DFT results

When KMnSb (P4/nmm) is calculated with r2SCAN+rVV10 shifted to the HSE06 gap, the static refractive index n(0) is 2.79, the high-frequency dielectric constant is 7.76, the 589 nm refractive index is 3.53, the Δn (long-wavelength limit) is 0.233, the Δn(589 nm) is 0.583 and the direct optical absorption onset E_onset at 1 μm⁻¹ is 1.83 eV.
We ran r2SCAN on Au4InGe (C2/m) and found that its Au 5d partial density of states at the Fermi level per eV per Au atom is 0.080, its In 5s partial density of states at the Fermi level per eV per In atom is 0.091, its In 5p partial density of states at the Fermi level per eV per In atom is 0.36, its Ge 4s partial density of states at the Fermi level per eV per Ge atom is 0.079 and its Ge 4p partial density of states at the Fermi level per eV per Ge atom is 0.42.
We ran r2SCAN on GdY2N3 (P-3m1) and found that its local magnetic moment on Gd is 6.91 μ_B.
When Rb3KAg2P2 (Pm) is calculated with HSE06, the calculated band-gap energy is 1.82 eV.
We ran r2SCAN+rVV10 on Cs4KBr5 (I4/mmm) and found that its n-type DOS effective mass is 0.39 m_e, its conduction band effective density of states N_c at 300 K is 6e+18 per cm³, its gap to the next-higher conduction band is 0.34 eV, its hole effective mass is 8.0 m_e, its density of states effective mass of holes is 15 m_e and its VB effective density of states at 300 K is 1.4e+21 per cm³.
When HoCo3B2 (P6/mmm) is calculated with r2SCAN, the abs. cross section per particle volume (small sphere in water, 400–700 nm) is 16 μm²/μm³ and the abs. cross section per particle volume (small sphere in water, 700–1350 nm) is 4.6 μm²/μm³.
We ran HSE06 on Rb2LiGdCl6 (Fm-3m) and found that its calculated direct gap E_g^dir is 6.15 eV.
We ran r2SCAN on SrAg2GeSe2S2 (C2) and found that its m_e* along b is 0.19 m_e, its electron effective mass m_e* at 4° from c is 0.28 m_e and its electron eff. mass (4° off the (100) normal) is 0.42 m_e.